First-principles data

* cubic InNb3 [Pm-3n], ε_biax = -2% in the (001) plane: GGA-PBEsol near-Fermi-level density of states (DOS, window half-width ≈ 0.2 eV) 1.424 states/eV per atom, E_strain 12.00 meV/atom, average of the two in-plane principal stresses (tension taken as positive) -5.607 GPa
* trigonal BaBiMoO6 [P312]: GGA-PBEsol near-Fermi-level density of states (DOS, window half-width ≈ 0.2 eV) 0.331 states/eV per atom
* MoPt2 [Immm]: r²SCAN near-Fermi-level density of states (DOS, window half-width ≈ 0.2 eV) 0.591 states/eV per atom, average electron speed at the Fermi level 5.547 10⁵ m/s
* orthorhombic Au4Hg3 [Immm]: r²SCAN+SOC near-Fermi-level density of states (DOS, window half-width ≈ 0.2 eV) 0.292 states/eV per atom
* GdCuSi [P63/mmc], -1.5% biaxial strain in the (10-10) plane: r²SCAN near-Fermi-level density of states (DOS, window half-width ≈ 0.2 eV) 0.301 states/eV per atom, spin polarisation near the Fermi level 61.78 %, maximum local spin moment 6.823 μB
* orthorhombic AsBHf2 [Cmcm]: HSE near-Fermi-level density of states (DOS, window half-width ≈ 0.2 eV) 0.257 states/eV per atom
* hexagonal NiScTi [P-62m]: BEEF-vdW near-Fermi-level density of states (DOS, window half-width ≈ 0.2 eV) 0.799 states/eV per atom
* tetragonal AgCa2Ni4Sb3 [P-4m2]: HSE near-Fermi-level density of states (DOS, window half-width ≈ 0.2 eV) 0.384 states/eV per atom
* monoclinic CoFe3Mn2 [C2/m], ε_biax = +0.8% in the (001) plane: HSEsol near-Fermi-level density of states (DOS, window half-width ≈ 0.2 eV) 0.393 states/eV per atom, spin polarisation near the Fermi level -48.06 %, maximum local spin moment 3.541 μB
* hexagonal NiPdSiSr [P-6m2]: BEEF-vdW near-Fermi-level density of states (DOS, window half-width ≈ 0.2 eV) 0.560 states/eV per atom
* tetragonal Nb2VW3 [P4/mmm]: GGA-PBEsol near-Fermi-level density of states (DOS, window half-width ≈ 0.2 eV) 0.690 states/eV per atom, Hill-averaged shear modulus G_H 76.62 GPa, Young's modulus E in the Hill approximation 208.8 GPa, second-order elastic constant C11 397.1 GPa, second-order elastic constant C12 180.4 GPa, second-order elastic constant C13 179.5 GPa
* RuBi2 [C2/m]: TM near-Fermi-level density of states (DOS, window half-width ≈ 0.2 eV) 0.677 states/eV per atom